## rhombohedral Ti2ZrB6 (space group R-3m), lattice fixed to that of Ti2GaB6
vdW-DF-cx results
density of states within about 0.2 eV of the Fermi level: 0.129 states/eV per atom